DFT results

r2SCAN+rVV10 run on single niobium adatom at a close-packed step of Pt(100) (remark: this method missed its lab check on metal adatoms; the program warned about an electronic state; one such structure, met by chance) finished: atomic adsorption energy with respect to the isolated atom, once incorporated into or reconstructing the surface = -9.249 eV